Simulation summary

Ti(TeO₃)₂ [#14] by DFT-r2SCAN -> specific heat at constant volume at 298 K 0.430 J g⁻¹ K⁻¹